Simulation summary

crystal & symmetry & functional & unscreened Drude ħω_p [eV] & smallest principal Drude plasma energy ħω_p [eV] & position of the lowest plasmon resonance [eV] & solar absorptance α$_s$ (opaque) [%] & visible light transmission (VLT) through a 10 nm film [%] & width of the photon-energy range with hyperbolic dispersion [eV] \\
\hline
V$_2$WMn & P4/mmm & r²SCAN & 4.42 & 2.76 & 15.67 & 39 & 16 & 0.00 \\